Computed values

crystal & space group & case & method & remark & result \\
\hline
protonolysis reaction Ga(CH$_3$)$_3$(g) + CH$_3$CH$_2$OH(g) → Ga(CH$_3$CH$_2$O)(CH$_3$)$_2$(g) + CH$_4$(g) & - & - & transition-state theory with Eckart tunneling on PW6B95-D3(BJ)//ωB97X-D3(BJ) & the same calculation in ωB97M-V missed its lab check on rates & log10(k$_∞$/cm³ molecule⁻¹ s⁻¹) at 100 °C -19.3; log10(k$_∞$/cm³ molecule⁻¹ s⁻¹) at 200 °C -18.3; log10(k$_∞$/cm³ molecule⁻¹ s⁻¹) at 300 °C -17.7; log10(k$_∞$/cm³ molecule⁻¹ s⁻¹) at 400 °C -17.2 \\
cubic Co1 Si1 & P2$_1$3, no. 198 & interstitial hydrogen (H$_{\mathrm{i}}$), lowest-energy site, H coordinated by 3 Co and 3 Si, relative to gas-phase H$_2$ & r2SCAN+rVV10 on rescaled r2SCAN geometries & not checked against measurements & solution energy without ZPE correction 0.84 eV; ZPE-corrected solution energy (ZPE from r2SCAN) 0.92 eV \\
protolytic ligand substitution of MoF$_6$(g) with CH$_3$C(O)OH(g) that produces Mo(CH$_3$C(O)O)F$_5$(g) and releases HF(g) & - & - & transition-state theory with Eckart tunneling on PW6B95-D3(BJ)//ωB97X-D3(BJ) & the same calculation in ωB97M-V missed its lab check on rates & log10(k$_∞$/cm³ molecule⁻¹ s⁻¹) at 100 °C -19.0; log10(k$_∞$/cm³ molecule⁻¹ s⁻¹) at 200 °C -18.0; log10(k$_∞$/cm³ molecule⁻¹ s⁻¹) at 300 °C -17.3; log10(k$_∞$/cm³ molecule⁻¹ s⁻¹) at 400 °C -16.8 \\
4H-SiC & P63mc & F on C's site next to Ge on Si's site, in its lowest form at each charge & HSE & its two charges lie on unlike sites or axes; not checked against measurements & (3+/+) charge transition level above the VBM 0.87 eV; pressure dependence of the (+3/+1) level above E$_V$, d(E$_T$ − E$_V$)/dP -2 meV/GPa; rate of change with pressure of E$_C$ − E$_T$ for the (+3/+1) level 5 meV/GPa \\
the reaction MoBr4* → MoBr3* + Br* on Si-terminated Mo3Si(110) precovered with 5.9 I per nm² & - & 1.35 nm² cell & harmonic transition-state theory on rev-vdW-DF2 & this method missed its lab check on clean surfaces' barriers; any barrier to entering the layer is left out; may be too fast, as any rise to the separated fragments isn't counted & log10 of the unblocked reaction probability per gas-surface encounter at 300 °C (no blocking by the layer) -7.6 \\
baddeleyite-type HfO$_2$ & - & nitrogen replacing oxygen complexed with tantalum replacing hafnium (N$_{\mathrm{O}}$–Ta$_{\mathrm{Hf}}$), charge +1, spin 1/2, on the O site with 3 Hf at a mean 2.08 Å, about C1 symmetry, nucleus: O with 1 Ta at 2.17 Å and 3 Hf at 2.18 to 2.29 Å, 2.85 Å from the atom with the most spin & DD-PBE0 on HSE06 geometries & this charge is never the stable one & ¹⁷O Fermi contact term -7.58 MHz; ¹⁷O anisotropic HFCC A$_{aniso}$ (A∥ = A$_{iso}$ + 2A_aniso) -3.76 MHz; quadrupolar coupling constant χ of oxygen-17 -1.69 MHz; Voronoi spin population of the atom 0.022 electrons \\
(110)-oriented Mo surface carrying 50% of a monolayer of O in threefold hollows with 2×1 ordering & - & reaction MoO2Cl2 → MoO2Cl* + Cl* (dissociative adsorption), periodic surface cell, 1.12 nm² & r2SCAN+rVV10 & this method missed its lab check on barriers; a lower path may exist; its electronic state is in doubt; other bonds change too; the path was followed in a higher electronic state & TS energy vs. separated reactants -2.30 eV; reverse reaction barrier 0.46 eV \\
the intermediate in the aqueous cleavage of the Zn-Te bond of Zn(OH)(H2O)2-TeH (a cluster model of ZnTe) by H3PO4 & - & 3 further explicit waters, etchant at 1 mol/L, a path on which the metal first binds the new group; at this point: with the bond whole and a new group other than water on the metal & B3LYP-D4/C-PCM & - & Zn–Te_LG distance (LG: leaving group) 2.573 angstrom \\
clean β-Si$_3$N$_4$(0001) slab & - & band of the rock of CH3 bonded to N (mixed with the N-C stretch of CH2 bonded to C and N; N-C stretch of CH3 bonded to N; the 2nd highest in wavenumber of 3 such; 6 modes per cell) at the reacting site after the step Hf(NEtMe)4 → Hf(NEtMe)3* + NEtMe*, supercell cross-section 1.5 nm² & r2SCAN+rVV10 & such values missed their lab check in r2SCAN+rVV10; the product may have lower forms & harmonic wave number of the lowest-energy mode in the band 1132 cm-1; highest harmonic normal-mode frequency within the band 1181 cm-1 \\
transition state of the gas-phase ligand exchange TaBr5 + Al(N(CH3)2)3 → Ta(N(CH3)2)Br4 + Al(N(CH3)2)2Br & - & singlet PES, step 2/2 & ωB97X-D3(BJ) & - & r(Al–Br) for the bond made in the reaction 2.37 angstrom; Mayer bond order (MBO) of the Al–Br bond created during the reaction 0.69 \\
protonolysis reaction GeHI$_3$(g) + HI(g) → GeI$_4$(g) + H$_2$(g) & - & - & ωB97M-V//ωB97X-D3(BJ) & this method missed its lab check on activation energies & enthalpic barrier at 298 K from infinitely separated reactants along the singlet reaction path 182.4 kJ mol⁻¹ \\
gas-phase Cp protonolysis CpTa(CO)4 + PH$_3$ → Ta(PH$_2$)(CO)$_4$ + CpH & - & - & PW6B95-D3(BJ)//ωB97X-D3(BJ) & the same calculation in ωB97M-V missed its lab check on activation energies; the saddle lies below the separated products & enthalpic barrier at 298 K from infinitely separated reactants along the singlet reaction path 202.8 kJ mol⁻¹ \\
In$_2$O$_3$ with an amorphous structure & - & O atom (bonded to 4 In at 2.13 to 2.24 Å), defect-free, melt-quenched sample 6 & HSE06 on r2SCAN geometries & such values missed their lab check; a learned potential made the glass & electric quadrupole coupling constant C_Q of the O-17 nucleus -3.19 MHz \\
diamond cubic Si & Fd$\bar{3}$m, no. 227 & antimony on a lattice site complexed with the silicon self-interstitial (Sb$_{\mathrm{Si}}$–Si$_{\mathrm{i}}$), net spin moment of 0 μB for the +1 charge state and 1 μB for the 0, metastable (not ground-state) structure at +1 and 0 & HISS & such barriers missed their lab check, and real ones can be far lower & nonradiative electron capture barrier in the Marcus approximation, charge state +1 before capture 0.15 eV \\
HfZrO4 & Pc & N on O's site next to Sc on Hf's site, polar orthorhombic phase, Hf and Zr in alternate (001) planes, charge +3, spin 1/2, on the O site with 2 Hf and 1 Zr at a mean 2.11 Å, about C1 symmetry, nucleus: Hf with 6 O at 2.05 to 2.23 Å and 1 N at 2.30 Å, 2.3 Å from the atom with the most spin & PBEsol on HSE06 geometries & - & Voronoi spin population of the atom 0.006 electrons \\
Si$_3$N$_4$ on polar GaN surfaces & - & Ga atom (bonded to 3 N at 1.87 to 1.88 Å and 1 H at 1.93 Å; bonded to the added H; 3.3 Å into the GaN from the interface at the N face (000-1) of GaN) at interstitial H (charge +1; 5.2 Å into the GaN from the interface at the N face (000-1) of GaN) in a stack & HSE & one small model of the interface & IAO-derived net atomic charge q(Ga) in the ground state 0.87 e \\